Computed values

r2SCAN+rVV10 run on ordered Ba2.5Sr0.5As2 (Immm) finished: average Bader volume per Ba atom = 34.9 Å³, average Bader volume per Sr atom = 23.2 Å³, average Bader volume per As atom = 52.7 Å³
r²SCAN run on La6Sb4O12Se3 (Fd-3m) finished: average Bader volume per La atom = 19.2 Å³, average Bader volume per Sb atom = 20.0 Å³, average Bader volume per O atom = 13.9 Å³, average Bader volume per Se atom = 34.0 Å³
r²SCAN run on LaNiScS3 (P21/m) finished: average Bader volume per La atom = 20.9 Å³, average Bader volume per Ni atom = 11.9 Å³, average Bader volume per Sc atom = 10.3 Å³, average Bader volume per S atom = 25.2 Å³
r²SCAN run on RhCu14Zn (Amm2) finished: average Bader volume per Rh atom = 15.6 Å³, average Bader volume per Cu atom = 11.5 Å³, average Bader volume per Zn atom = 11.1 Å³
r²SCAN run on MgGaAlO4 (P4122) finished: average Bader volume per Mg atom = 5.1 Å³, average Bader volume per Ga atom = 6.9 Å³, average Bader volume per Al atom = 3.2 Å³, average Bader volume per O atom = 13.5 Å³
r²SCAN run on Mg8Au6Al (R-3) finished: average Bader volume per Mg atom = 6.8 Å³, average Bader volume per Au atom = 38.3 Å³, average Bader volume per Al atom = 9.5 Å³
r²SCAN run on Hf3Fe2Au (P4/mmm) finished: average Bader volume per Hf atom = 14.5 Å³, average Bader volume per Fe atom = 17.6 Å³, average Bader volume per Au atom = 23.8 Å³
r²SCAN run on Cs2KAuF6 (Fm-3m) finished: average Bader volume per Cs atom = 35.5 Å³, average Bader volume per K atom = 17.6 Å³, average Bader volume per Au atom = 14.8 Å³, average Bader volume per F atom = 16.0 Å³
r²SCAN run on AgZnF6 (R-3) finished: average Bader volume per Ag atom = 11.2 Å³, average Bader volume per Zn atom = 8.1 Å³, average Bader volume per F atom = 13.8 Å³
r²SCAN run on BaScNi4P4 (P4/mmm) finished: average Bader volume per Ba atom = 24.6 Å³, average Bader volume per Sc atom = 10.7 Å³, average Bader volume per Ni atom = 11.7 Å³, average Bader volume per P atom = 18.3 Å³
r²SCAN run on Li2Pt2Zn3Al (P-4m2) finished: average Bader volume per Li atom = 3.2 Å³, average Bader volume per Pt atom = 27.1 Å³, average Bader volume per Zn atom = 13.9 Å³, average Bader volume per Al atom = 7.8 Å³
r²SCAN run on SrNi2Cu (R3m) finished: average Bader volume per Sr atom = 20.4 Å³, average Bader volume per Ni atom = 18.1 Å³, average Bader volume per Cu atom = 17.4 Å³
r²SCAN run on ScFe2RuC (P4/mmm) finished: average Bader volume per Sc atom = 10.0 Å³, average Bader volume per Fe atom = 12.7 Å³, average Bader volume per Ru atom = 17.7 Å³, average Bader volume per C atom = 8.9 Å³
r²SCAN run on Y4Mg3Rh2 (P2/m) finished: average Bader volume per Y atom = 20.2 Å³, average Bader volume per Mg atom = 24.5 Å³, average Bader volume per Rh atom = 34.8 Å³
r²SCAN run on Sr2PdF6 (Cmce) finished: average Bader volume per Sr atom = 16.4 Å³, average Bader volume per Pd atom = 17.5 Å³, average Bader volume per F atom = 14.8 Å³
r²SCAN run on Y2PdCu3Al4 (P-4m2) finished: average Bader volume per Y atom = 16.0 Å³, average Bader volume per Pd atom = 26.3 Å³, average Bader volume per Cu atom = 23.9 Å³, average Bader volume per Al atom = 10.9 Å³
r²SCAN run on Ru2Al9 (P21/c) finished: average Bader volume per Ru atom = 39.2 Å³, average Bader volume per Al atom = 11.1 Å³
r²SCAN run on TiV3W2 (P-3m1) finished: average Bader volume per Ti atom = 11.0 Å³, average Bader volume per V atom = 12.4 Å³, average Bader volume per W atom = 20.7 Å³
r²SCAN run on Cu2CoTe3 (C2/m) finished: average Bader volume per Cu atom = 14.9 Å³, average Bader volume per Co atom = 12.2 Å³, average Bader volume per Te atom = 30.1 Å³
r2SCAN+U run on CoPtO4 (P21/c) finished: average Bader volume per Co atom = 7.1 Å³, average Bader volume per Pt atom = 11.5 Å³, average Bader volume per O atom = 10.0 Å³
r²SCAN run on Y4Ni11In20 (C2/m) finished: average Bader volume per Y atom = 16.3 Å³, average Bader volume per Ni atom = 15.8 Å³, average Bader volume per In atom = 21.0 Å³
r2SCAN+U run on Sr10MnRu4O20 (I4/mmm) finished: average Bader volume per Sr atom = 16.2 Å³, average Bader volume per Mn atom = 6.8 Å³, average Bader volume per Ru atom = 10.1 Å³, average Bader volume per O atom = 13.3 Å³
r²SCAN run on Zr2CuGe4 (Cmcm) finished: average Bader volume per Zr atom = 14.4 Å³, average Bader volume per Cu atom = 12.8 Å³, average Bader volume per Ge atom = 19.8 Å³
r²SCAN run on ZrMn6Sn6 (P6/mmm) finished: average Bader volume per Zr atom = 17.2 Å³, average Bader volume per Mn atom = 13.8 Å³, average Bader volume per Sn atom = 24.2 Å³
r2SCAN+rVV10 run on La3Ag3Bi4 (I-43d) finished: average Bader volume per La atom = 23.8 Å³, average Bader volume per Ag atom = 22.5 Å³, average Bader volume per Bi atom = 34.6 Å³
r²SCAN run on VOs (Pm-3m) finished: average Bader volume per V atom = 8.6 Å³, average Bader volume per Os atom = 18.6 Å³
r2SCAN+rVV10 run on Li3Tl3CdI8 (R-3m) finished: average Bader volume per Li atom = 4.3 Å³, average Bader volume per Tl atom = 33.2 Å³, average Bader volume per Cd atom = 19.0 Å³, average Bader volume per I atom = 48.2 Å³
r2SCAN+rVV10 run on BiTiS2 (P3m1) finished: average Bader volume per Bi atom = 28.7 Å³, average Bader volume per Ti atom = 9.1 Å³, average Bader volume per S atom = 23.2 Å³
r2SCAN+U run on CoSc2SnO6 (R3) finished: average Bader volume per Co atom = 9.7 Å³, average Bader volume per Sc atom = 8.5 Å³, average Bader volume per Sn atom = 10.2 Å³, average Bader volume per O atom = 13.2 Å³
r2SCAN+U run on LiSrTiF6 (Cc) finished: average Bader volume per Li atom = 2.9 Å³, average Bader volume per Sr atom = 17.6 Å³, average Bader volume per Ti atom = 8.0 Å³, average Bader volume per F atom = 15.9 Å³
r2SCAN+rVV10 run on NaBaYCl6 (P-31c) finished: average Bader volume per Na atom = 8.9 Å³, average Bader volume per Ba atom = 28.2 Å³, average Bader volume per Y atom = 13.9 Å³, average Bader volume per Cl atom = 36.3 Å³
r²SCAN run on Ca2Pt3Ga5 (Ibam) finished: average Bader volume per Ca atom = 13.6 Å³, average Bader volume per Pt atom = 25.3 Å³, average Bader volume per Ga atom = 16.5 Å³